Simulation summary

MgCdHg6Se8 [Amm2], neutral vacancy on the Se sublattice (VSe) (next to 1 Cd and 3 Hg), calculated in a cell of 32 atoms / HSE06 / theoretical widest gap in the density of states around EF: 1.036 eV / theoretical gap between the highest occupied and lowest unoccupied levels: 1.036 eV
In2AlBSb4 [Pmm2], substitutional Ga impurity at the In site (GaIn), on 1 of 8 sublattice sites / HSE06 / theoretical widest gap in the density of states around EF: 0.382 eV / theoretical gap between the highest occupied and lowest unoccupied levels: 0.382 eV
Rb2KAg3Sb2 [R-3m], neutral Rb-on-K antisite, 32-atom cell / r2SCANh / theoretical widest gap in the density of states around EF: 1.933 eV / theoretical gap between the highest occupied and lowest unoccupied levels: 1.933 eV
Rb5Co2O4 [P-1] / r2SCAN0 (remark: doubtful) / theoretical widest gap in the density of states around EF: 3.330 eV
ramsdellite TiO2 [Pnma], Cu substituting for Ti, 1 in 8 / AK13 (remark: doubtful) / theoretical widest gap in the density of states around EF: 1.581 eV [measured: undoped TiO2 (phase not stated): band gap = 3.05 eV (at T above 800 K)]
Mg3Cd3Zn2S8 [P-4] / GGA-PBEsol / theoretical widest gap in the density of states around EF: 2.019 eV / theoretical gap between the highest occupied and lowest unoccupied levels: 2.019 eV
SnGe2Si4 [Cm], Ga substituting for Sn (next to 4 Si), 1 in 6 / HSE06 / theoretical widest gap in the density of states around EF: 0.411 eV / theoretical gap between the highest occupied and lowest unoccupied levels: 0.000 eV
BaMgLaRuO6 [I-4] / GW (G0W0 from r2SCAN) (remark: not the ground state) / theoretical widest gap in the density of states around EF: 2.069 eV / theoretical gap between the highest occupied and lowest unoccupied levels: 2.069 eV
Rb4K2Fe2O5 [Cm], neutral O vacancy (site 3 of 3), 26-atom cell / r2SCANh / theoretical widest gap in the density of states around EF: 1.194 eV / theoretical gap between the highest occupied and lowest unoccupied levels: 0.572 eV / total spin moment per cell: 2 μ_B / largest on-site spin moment: 3.358 μ_B
rocksalt gallium mononitride [Fm-3m] / HISS / theoretical widest gap in the density of states around EF: 2.696 eV / theoretical gap between the highest occupied and lowest unoccupied levels: 2.696 eV [measured: GaN (wurtzite, P63mc): band gap = 3.4 eV (at Γ)]
BaLaNO [Pmc21], substitutional P impurity at the N site (PN), doped with 6.25% phosphorus / HISS+SOC (remark: doubtful: the step to a band edge, which was taken from another method's bands, may not hold here) / theoretical widest gap in the density of states around EF: 2.368 eV / theoretical gap between the highest occupied and lowest unoccupied levels: 2.368 eV
ScAuO3 [Cmmm], neutral vacancy on the Au sublattice (VAu) (site 2 of 2), calculated in a cell of 30 atoms / GW (G0W0 from r2SCAN) / theoretical widest gap in the density of states around EF: 2.070 eV / theoretical gap between the highest occupied and lowest unoccupied levels: 2.070 eV